Calculations on MoWO6 in P4mm (ε = -2.4% along [110], all other strain components zero) with PBEsol (remark: doubtful: two programs disagree under PBEsol) yield a hole mass (harmonic mean over directions) of 2.580 m_e and an energy relative to the unstrained cell of 13.52 meV/atom.